First-principles data

DFT (PBEsol) predicts that the (100) surface of KSrTa2O6 (P4/mmm) has a specific surface energy of 1.14 J/m2. DFT-LDA predicts that the (011) surface of Ba4BiS2 (Cmcm) has a specific surface energy of 0.51 J/m2. r2SCAN meta-GGA gives the (100) surface of ordered Mg2Ga0.875Al0.125PN4 (Cm) a specific surface energy of 1.58 J/m2. r2SCAN meta-GGA predicts that the (101) surface of La9In4 (I4/m) has a specific surface energy of 0.84 J/m2. r²SCAN+rVV10 predicts that the (11-1) surface of Cs3P2 (C2/c) has a specific surface energy of 0.24 J/m2. r²SCAN+rVV10 predicts that the (10-10) surface of La3Pd4 (R-3) has a specific surface energy of 1.15 J/m2. r2SCAN meta-GGA gives the (11-21) surface of Ca3Al3SbSi2O14 (P321) (remark: may be polar) a specific surface energy of 1.37 J/m2. r²SCAN+rVV10 predicts that the (010) surface of MnRhBi3 (Cmmm) has a specific surface energy of 0.27 J/m2. r2SCAN meta-GGA predicts that the (110) surface of Sc3SnB (Pm-3m) has a specific surface energy of 1.64 J/m2. r2SCAN meta-GGA gives the (211) surface of TiV4W (F-43m) a specific surface energy of 2.84 J/m2. r²SCAN+rVV10 predicts that the (230) surface of Ag2MgSiS4 (Pc) (remark: perhaps lowered by a distortion) has a specific surface energy of 0.54 J/m2. DFT (PBEsol) gives the (100) surface of ScHf4TaGe4 (P4/m) a specific surface energy of 1.73 J/m2. r²SCAN+rVV10 gives the (111) surface of LiSc3Pt4 (Im-3m) a specific surface energy of 1.68 J/m2. r2SCAN meta-GGA gives the (111) surface of Heusler Ni2MnSn (Fm-3m) a specific surface energy of 1.61 J/m2. r2SCAN meta-GGA gives the (001) surface of Ti2Ge (Pnma) a specific surface energy of 1.89 J/m2. r2SCAN meta-GGA predicts that the (100) surface of Ba2TiO4 (P21/c) has a specific surface energy of 0.73 J/m2. r²SCAN+rVV10 gives the (012) surface of TiSBr (Pmmn) a specific surface energy of 0.31 J/m2. r2SCAN meta-GGA predicts that the (0001) surface of YMg2Au3 (P-3m1) (remark: perhaps lowered by a distortion) has a specific surface energy of 0.99 J/m2. r2SCAN meta-GGA gives the (11-22) surface of Er5Pt3 (P6_3/mcm) a specific surface energy of 1.06 J/m2. r2SCAN meta-GGA gives the (101) surface of Zr3Te (I-4) a specific surface energy of 1.27 J/m2. r2SCAN meta-GGA gives the (012) surface of CaMgF4 (P21/c) a specific surface energy of 0.65 J/m2. r2SCAN meta-GGA gives the (111) surface of Tl2Ti2O7 (Fd-3m) (remark: perhaps lowered by a distortion) a specific surface energy of 0.82 J/m2. r2SCAN meta-GGA gives the (111) surface of Hf10Ga3Sb3 (Fmm2) a specific surface energy of 1.66 J/m2. r2SCAN meta-GGA gives the (10-14) surface of La2OSeF2 (R-3m) a specific surface energy of 0.57 J/m2.